Simulation summary

Calculations on monoclinic SiSbTe3 in Cm (ordered Cm structure with 63% unlike-atom pairs) with vdW-DF-cx yield a density of states within about 0.4 eV of the Fermi level of 0.363 states/eV per atom.
Calculations on trigonal FeC6Ge2N6 in P-3 (at 1 gigapascals) with r2SCAN+rVV10 yield a mean distance to the nearest neighbour of 1.326 Å, a shortest distance from Fe to its first shell of neighbours of 1.864 Å and a longest distance from Fe to its first shell of neighbours of 1.864 Å.
With GGA-PBEsol, we obtain for tetragonal V5Se4 in I4/m a density of states within about 0.2 eV of the Fermi level of 0.696 states/eV per atom.
Calculations on CaCo2P2 in I4/mmm with PBEsol+DMFT yield a largest lasting moment of a d shell in the paramagnet of 0.312 μB, a largest instantaneous moment of a d shell of 1.375 μB and a mass enhancement of the quasiparticles of 1.543.
Calculations on monoclinic ordered Ga0.5Al0.5P0.5Sb0.5 in P2/m with GGA-PBEsol yield a computed band gap of 0.00 eV.
Calculations on orthorhombic Zr2Ag2Ga3Sn in Fmmm with GGA-PBEsol yield a bulk modulus of 113 GPa.
With AM05, we obtain for rhombohedral Ba2LaTaO6 in R-3 (ε_[1-100] = +1.5%, uniaxial) (remark: doubtful) a hole mass (harmonic mean over directions) of 1.647 m_e.
Calculations on tetragonal Pt5PbP in P4/mmm ((110) in-plane biaxial strain of +2.4%) with HSEsol+SOC yield a computed band gap of 0.00 eV.
Calculations on triclinic HfZrPdS6 in P1 ((010) in-plane biaxial strain of -1%) with HSE06+D3 yield a longest distance from Pd to its first shell of neighbours of 2.351 Å and a strain normal to the (010) plane of 1.546 %.
With GW (G0W0 from r2SCAN), we obtain for SbSe2 in C2/m (+2% biaxial strain in the (001) plane, other dimensions held) a computed smallest direct gap of 1.388 eV.
Calculations on B3 BeTe (ε_[110] = -2.4%, uniaxial) with PET-MAD-S 1.6 (machine-learned potential) yield a volume of 22.3 Å³/atom.
Calculations on tetragonal ordered Sc4RuZn0.5Hg0.5 in I4/mmm with r2SCAN meta-GGA yield a density of states within about 0.4 eV of the Fermi level of 0.863 states/eV per atom, a spin polarisation near the Fermi level of 32.33 % and a largest spin moment on one atom of 0.295 μB.
With GGA-PBEsol, we obtain for monoclinic Lu2Cr2C3 in C2/m (biaxially strained by +1.6% in the (100) plane, cell otherwise fixed) an energy relative to the unstrained cell of 7.250 meV/atom and a mean in-plane stress, positive in tension of 5.770 GPa.
With r2SCAN meta-GGA, we obtain for NbRu5PtAl5 in I-4m2 a formation energy of -0.84 eV/atom.
Calculations on hexagonal Mg3Y3RhAgCu in P-6 with PBEsol+DMFT yield a largest lasting moment of a d shell in the paramagnet of 0.013 μB, a largest instantaneous moment of a d shell of 1.141 μB and a mass enhancement of the quasiparticles of 1.005.
Calculations on orthorhombic SiCP2 in Pmn21 with r2SCAN meta-GGA yield a volume of 14.8 Å³/atom.